4H-silicon carbide, ruthenium at the silicon position, hexagonal Si site, spin moment 0 μB in charge state 0 and 1 μB in charge state -1 by HSE (remark: such values missed their lab check) => relaxation energy (charge 0, from the geometry of charge -1) 0.29 eV, Huang Rhys factor (charge 0, from the geometry of charge -1) 3.5, effective phonon energy (charge 0, along the 0/-1 configuration coordinate) 72 meV, relaxation energy (charge -1, from the geometry of charge 0) 0.28 eV, Huang Rhys factor (charge -1, from the geometry of charge 0) 3.5, effective phonon energy (charge -1, along the 0/-1 configuration coordinate) 71 meV
alpha-aluminum oxide (R-3c), arsenic at the oxygen position, spin magnetic moments of 0 and 1 μB in charge states +3 and +2, respectively, metastable in charge state +2 by HSE (remark: it has rearranged away from the named sites; one charge is never the lowest (negative U); such values missed their lab check) => relaxation energy (charge +3, from the geometry of charge +2) 1.91 eV, Huang Rhys factor (charge +3, from the geometry of charge +2) 49, effective phonon energy (charge +3, along the +3/+2 configuration coordinate) 34 meV, relaxation energy (charge +2, from the geometry of charge +3) 1.82 eV, Huang Rhys factor (charge +2, from the geometry of charge +3) 52, effective phonon energy (charge +2, along the +3/+2 configuration coordinate) 30 meV
rutile GeO2 (P42/mnm), Cu on Ge's site, net spin 3 μB at charge 0 and 2 μB at charge -1 by HISS (remark: such values missed their lab check) => relaxation energy (charge 0, from the geometry of charge -1) 1.28 eV, Huang Rhys factor (charge 0, from the geometry of charge -1) 29, effective phonon energy (charge 0, along the 0/-1 configuration coordinate) 38 meV, relaxation energy (charge -1, from the geometry of charge 0) 1.30 eV, Huang Rhys factor (charge -1, from the geometry of charge 0) 27, effective phonon energy (charge -1, along the 0/-1 configuration coordinate) 42 meV
wurtzite GaN (P63mc), Li on Ga's site next to Zn on Ga's site, net spin 2 μB at charge +1 and 1 μB at charge 0 by HSE (remark: from an extrapolated curve; such values missed their lab check) => relaxation energy (charge +1, from the geometry of charge 0) 0.89 eV, Huang Rhys factor (charge +1, from the geometry of charge 0) 21
IGZO (P2/m), nitrogen at the oxygen position next to a zinc vacancy, ordered cation arrangement, at the O site with 2 Ga and 2 Zn nearest neighbours, mean distance 2.03 Å, net magnetization 0 μB in charge state -1 and 1 μB in charge state -2, metastable structure in charge state -1 by r²SCAN (remark: one charge is never the lowest (negative U); a lower electronic state was found; such values missed their lab check) => relaxation energy (charge -1, from the geometry of charge -2) 0.45 eV, Huang Rhys factor (charge -1, from the geometry of charge -2) 11, effective phonon energy (charge -1, along the -1/-2 configuration coordinate) 27 meV, relaxation energy (charge -2, from the geometry of charge -1) 0.53 eV, Huang Rhys factor (charge -2, from the geometry of charge -1) 13, effective phonon energy (charge -2, along the -1/-2 configuration coordinate) 30 meV
HfO2 (Pca21), W on Hf's site, net spin 3 μB at charge -1 and 2 μB at charge -2 by HSE (remark: one charge is never the lowest (negative U); such values missed their lab check) => relaxation energy (charge -1, from the geometry of charge -2) 1.51 eV, Huang Rhys factor (charge -1, from the geometry of charge -2) 60, effective phonon energy (charge -1, along the -1/-2 configuration coordinate) 21 meV, effective phonon energy (charge -2, along the -1/-2 configuration coordinate) 22 meV, emission width at 0 K (hole capture at charge -2) 0.50 eV
rutile (titanium dioxide), osmium at the titanium position, total magnetization (μB): 2 for q = 0, 1 for q = -1 by r²SCAN (remark: depends on the cell's size; such values missed their lab check) => relaxation energy (charge 0, from the geometry of charge -1) 0.49 eV, Huang Rhys factor (charge 0, from the geometry of charge -1) 11, effective phonon energy (charge 0, along the 0/-1 configuration coordinate) 27 meV, effective phonon energy (charge -1, along the 0/-1 configuration coordinate) 24 meV
beta-silicon nitride, germanium at the silicon position next to germanium at the silicon position, spin magnetic moments of 1 and 0 μB in charge states -1 and -2, respectively, metastable in charge state -1 by HISS (remark: it has rearranged away from the named sites; one charge is never the lowest (negative U); such values missed their lab check) => relaxation energy (charge -1, from the geometry of charge -2) 1.31 eV, Huang Rhys factor (charge -1, from the geometry of charge -2) 56, effective phonon energy (charge -1, along the -1/-2 configuration coordinate) 20 meV, relaxation energy (charge -2, from the geometry of charge -1) 1.66 eV, Huang Rhys factor (charge -2, from the geometry of charge -1) 57, effective phonon energy (charge -2, along the -1/-2 configuration coordinate) 26 meV
HfZrO4 (Pc), Y on Zr's site, net spin 2 μB at charge +1 and 1 μB at charge 0 by HSE (remark: the same atoms are lower as another defect; from an extrapolated curve; such values missed their lab check) => relaxation energy (charge +1, from the geometry of charge 0) 0.96 eV, Huang Rhys factor (charge +1, from the geometry of charge 0) 27
beta-Ga2O3 (C2/m), S on O's site next to a vacancy of O, on the O site with 3 Ga neighbours at a mean 1.91 Å and the O site with 3 Ga neighbours at a mean 1.91 Å, net spin 0 μB at charge +2 and 1 μB at charge +1, in a metastable form at charge +2 by HISS (remark: one charge is never the lowest (negative U); such values missed their lab check) => relaxation energy (charge +2, from the geometry of charge +1) 1.62 eV
quartz (silica) (P3_221), carbon at the oxygen position next to fluorine at the oxygen position, total magnetization (μB): 0 for q = +1, 1 for q = 0 by r²SCAN (remark: such values missed their lab check) => relaxation energy (charge +1, from the geometry of charge 0) 0.90 eV, Huang Rhys factor (charge +1, from the geometry of charge 0) 21, effective phonon energy (charge +1, along the +1/0 configuration coordinate) 30 meV, relaxation energy (charge 0, from the geometry of charge +1) 1.13 eV, Huang Rhys factor (charge 0, from the geometry of charge +1) 25, effective phonon energy (charge 0, along the +1/0 configuration coordinate) 36 meV
monoclinic zirconium dioxide (P2_1/c), carbon interstitial, spin magnetic moments of 1 and 0 μB in charge states -1 and -2, respectively, metastable in charge state -2 by HSE (remark: one charge is never the lowest (negative U); such values missed their lab check) => relaxation energy (charge -1, from the geometry of charge -2) 1.18 eV, Huang Rhys factor (charge -1, from the geometry of charge -2) 26, effective phonon energy (charge -1, along the -1/-2 configuration coordinate) 40 meV, relaxation energy (charge -2, from the geometry of charge -1) 1.16 eV, Huang Rhys factor (charge -2, from the geometry of charge -1) 24, effective phonon energy (charge -2, along the -1/-2 configuration coordinate) 42 meV
bixbyite In2O3 (Ia-3), Mo on In's site next to a vacancy of In, on the In site with 6 O neighbours at a mean 2.18 Å and the In site with 6 O neighbours at a mean 2.19 Å, net spin 1 μB at charge +1 and 0 μB at charge 0 by HISS (remark: one charge is never the lowest (negative U); such values missed their lab check) => relaxation energy (charge +1, from the geometry of charge 0) 1.25 eV, Huang Rhys factor (charge +1, from the geometry of charge 0) 39, effective phonon energy (charge +1, along the +1/0 configuration coordinate) 29 meV, relaxation energy (charge 0, from the geometry of charge +1) 1.33 eV, Huang Rhys factor (charge 0, from the geometry of charge +1) 37, effective phonon energy (charge 0, along the +1/0 configuration coordinate) 33 meV
cubic yttria (Ia-3), antimony at the yttrium position, 6-fold O-coordinated Y site, mean distance 2.28 Å, total magnetic moment 0 μB for q = 0 and 1 μB for q = -1, metastable configuration for q = 0 by r²SCAN (remark: one charge is never the lowest (negative U); from an extrapolated curve; such values missed their lab check) => relaxation energy (charge -1, from the geometry of charge 0) 1.97 eV
hexagonal lanthana, carbon at the oxygen position, spin magnetic moments of 0 and 1 μB in charge states +4 and +3, respectively, metastable in charge state +4 by HSE (remark: one charge is never the lowest (negative U); such values missed their lab check) => relaxation energy (charge +4, from the geometry of charge +3) 1.32 eV, Huang Rhys factor (charge +4, from the geometry of charge +3) 41, effective phonon energy (charge +4, along the +4/+3 configuration coordinate) 28 meV, relaxation energy (charge +3, from the geometry of charge +4) 1.27 eV, Huang Rhys factor (charge +3, from the geometry of charge +4) 42, effective phonon energy (charge +3, along the +4/+3 configuration coordinate) 26 meV
silicon-I, germanium substitutional next to a silicon interstitial, total magnetization (μB): 0 for q = +2, 1 for q = +1 by r²SCAN (remark: one charge is never the lowest (negative U); such values missed their lab check) => relaxation energy (charge +2, from the geometry of charge +1) 0.35 eV, Huang Rhys factor (charge +2, from the geometry of charge +1) 17, effective phonon energy (charge +2, along the +2/+1 configuration coordinate) 20 meV, effective phonon energy (charge +1, along the +2/+1 configuration coordinate) 17 meV
sinoite (disilicon dinitride oxide), carbon at the nitrogen position, total magnetization (μB): 0 for q = +1, 1 for q = 0 by DD-r2SCAN (remark: such values missed their lab check) => relaxation energy (charge +1, from the geometry of charge 0) 0.81 eV, Huang Rhys factor (charge +1, from the geometry of charge 0) 12, effective phonon energy (charge +1, along the +1/0 configuration coordinate) 57 meV, relaxation energy (charge 0, from the geometry of charge +1) 0.90 eV, Huang Rhys factor (charge 0, from the geometry of charge +1) 12, effective phonon energy (charge 0, along the +1/0 configuration coordinate) 62 meV
diamond-cubic Ge (Fd-3m), P on Ge's site next to a vacancy of Ge, net spin 1 μB at charge 0 and 0 μB at charge -1 by HISS (remark: the spin is unsure; a lower electronic state was found; such values missed their lab check) => relaxation energy (charge 0, from the geometry of charge -1) 0.20 eV, Huang Rhys factor (charge 0, from the geometry of charge -1) 17, effective phonon energy (charge 0, along the 0/-1 configuration coordinate) 12 meV, relaxation energy (charge -1, from the geometry of charge 0) 0.24 eV, Huang Rhys factor (charge -1, from the geometry of charge 0) 17, effective phonon energy (charge -1, along the 0/-1 configuration coordinate) 14 meV
wurtzite aluminum nitride (P6_3mc), boron at the aluminum position next to a nitrogen vacancy, total magnetization (μB): 1 for q = 0, 0 for q = -1 by r²SCAN (remark: a lower electronic state was found; such values missed their lab check) => relaxation energy (charge 0, from the geometry of charge -1) 1.77 eV, relaxation energy (charge -1, from the geometry of charge 0) 1.30 eV
zincite (zinc oxide), indium at the zinc position next to an oxygen vacancy, spin magnetic moments of 0 and 1 μB in charge states +3 and +2, respectively, metastable in charge state +2 by DD-r2SCAN (remark: one charge is never the lowest (negative U); the pair isn't bound at some charges; from an extrapolated curve; such values missed their lab check) => relaxation energy (charge +2, from the geometry of charge +3) 1.31 eV
zinc-blende GaAs (F-43m), Cl on As's site, net spin 1 μB at charge +1 and 0 μB at charge 0 by HSE (remark: one charge is never the lowest (negative U); from an extrapolated curve; such values missed their lab check) => relaxation energy (charge +1, from the geometry of charge 0) 1.14 eV
cubic diamond (carbon), aluminum substitutional next to a hydrogen interstitial, total magnetization (μB): 0 for q = 0, 1 for q = -1 by r²SCAN (remark: the pair isn't bound at some charges; from an extrapolated curve; such values missed their lab check) => relaxation energy (charge -1, from the geometry of charge 0) 2.46 eV